Ge2SiC (11-20) (R3m), 5.3 Å thick film; DFT-LDA; avg. NN distance rNN 1.999 Å; height difference between the highest and lowest nuclei in the film 4.532 Å; min. internuclear distance 1.518 Å
GeSSe (C2), neutral selenium antisite on the sulfur site (SeS), 36-atom supercell, elemental reference states; GGA-PBEsol; E_f 0.2 eV
FeSi-type AlPt (001), 9.8 Å thick film; MEAM (force field); surface formation energy 1.4 J/m²
LiNbO3-type lithium tantalate; r2SCAN0; computed VBM–CBM gap 6.4 eV; vs measured: band gap = 4.7 eV